Simulation summary

formula, system, theory, remark, result
gaseous Ga(hfac), name: (hexafluoroacetylacetonato)gallium, binary-encounter-Bethe (BEB) theory on Hartree-Fock orbitals with an ωB97M-V threshold, not checked against measurements, electron collisional ionisation rate coefficient in a Maxwellian plasma with kT_e = 2 eV 2.2e-16 m³/s; electron collisional ionisation rate coefficient in a Maxwellian plasma with kT_e = 3 eV 1.8e-15 m³/s; electron collisional ionisation rate coefficient in a Maxwellian plasma with kT_e = 5 eV 1.3e-14 m³/s; electron collisional ionisation rate coefficient in a Maxwellian plasma with kT_e = 10 eV 8.1e-14 m³/s
the gas-phase dissociative electron attachment e⁻ + CoHF → CoF⁻ + H, -, PBE0-D3(BJ)//ωB97X-D3(BJ), not checked against measurements, thermochemical threshold at 0 K 1.41 eV